Calculated properties

Q: What does r²SCAN+rVV10 give for the (311) surface of KAu2Bi4 (space group P42/mnm)?
A: The E_surf is 0.51 J/m².

Q: What does DFT-r2SCAN give for NiGdO2 (space group P2_1/m)?
A: The G is 36 GPa and the Young's modulus is 100 GPa.

Q: What does DFT-r2SCAN give for gamma2-Al8Mn5 (space group R3m)?
A: The highest magnetic moment on any atom is 3.29 Bohr magnetons, the spontaneous magnetization is 0.23 T and the unsigned degree of spin polarisation at EF is 18 %.

Q: What does r²SCAN+rVV10 give for WLa2CaO7 (space group P2_1/c)?
A: The G is 51 GPa and the Young's modulus is 131 GPa.

Task: estimate the DFT-r2SCAN result for Hg3Na5Cs (space group Cmcm).
Answer: elongation of the Wulff shape 1.02, equilibrium crystal shape (ECS) flatness 1.02 and E_form (5 nm NP) -0.085 eV per atom

Q: What does DFT-r2SCAN give for the Ni9ScU2 (01-12) surface (space group R3m)?
A: The E_surf is 2.10 J/m².

Task: estimate the r²SCAN+rVV10 result for Sc4AsTe3 (space group Cmmm).
Answer: incompressibility 73 GPa

Task: estimate the G0W0 with spin-orbit coupling result for Cd3Te2S (space group Fdd2).
Answer: calculated band gap 1.56 eV